Ba<sub>2</sub>SrWO<sub>6</sub> (space group Fm-3m, #225) / r2SCAN meta-GGA / crystallographic density D<sub>x</sub> 6.68 g cm⁻³ / decomposition energy (negative if stable) 23 meV atom⁻¹ / cohesive energy 6.06 eV per atom
Tl<sub>2</sub>PtF<sub>6</sub> (space group P-3m1, #164) / r2SCAN+rVV10 / magnetic moment 0.00 μ_B/atom
CsLiCaTe2 (space group I-4m2) / HSEsol / theoretical band gap E<sub>g</sub> 3.13 eV
Cs<sub>6</sub>AuBiF<sub>2</sub> (space group Fm-3m, #225) / r2SCAN meta-GGA / bulk modulus B<sub>0</sub> 15 GPa
CaLaBi (space group I4/mmm, #139) / r2SCAN meta-GGA / mean atomic volume 33.7 A^3/atom
Ag5Ni2Sb2O10 (space group C2/m) / r2SCAN+U / largest local moment 1.69 μB / saturation magnetisation μ_0M_s 0.00 T / energy by which FM order is favored over the best competing order -1 meV per magnetic atom
RbFeCl3 (space group I4132) / r2SCAN meta-GGA / magnetic moment 0.00 μ_B/atom
BaPbCu<sub>2</sub>O<sub>4</sub> (space group I4mm, #107) / HSE06 hybrid DFT / theoretical direct band gap 1.89 eV / crystallographic density D<sub>x</sub> 7.26 g cm⁻³
Ag<sub>2</sub>MnCl<sub>4</sub> (space group Fd-3m, #227) / r2SCAN+U+rVV10 / theoretical direct band gap 2.69 eV
Mg<sub>3</sub>BN<sub>3</sub> (space group P-6m2, #187) / HSE06 hybrid DFT / theoretical direct band gap 2.63 eV / crystallographic density D<sub>x</sub> 2.41 g cm⁻³ / decomposition energy (negative if stable) 40 meV atom⁻¹ [lab value: Mg3BN3 (tetragonal, high-pressure phase): density = 2.75 g/cm³]
HgO (space group Cmcm, #63) / r2SCAN+rVV10 / magnetic moment 0.00 μ_B/atom
cubic perovskite KCuF<sub>3</sub> / r2SCAN meta-GGA / magnetic moment 0.20 μ_B/atom